Formula; System; Functional; Remark; N 1s binding energy shift relative to N bonded to 2 C and one Hf in gas-phase TDMAH [eV]
hydroxylated monoclinic HfO2 (-111) facet with 2.3 terminal OH and 2.3 μ-OH groups per nm²; "N atom (in C4H13HfN2O; bonded to 2 C and Hf, and to Hf of the surface; one of 2 alike) of the adsorbed product of the step O-Hf(NMe2)3* + H2O → O-Hf(NMe2)2(OH)* + HNMe2 (earlier: Hf(NMe2)4 binds at O-H and loses NMe2 as HNMe2), coverage 0.76 per nm²"; HSE06 ΔSCF on r²SCAN+rVV10 geometries; "not checked against measurements; the product may have lower forms"; 0.25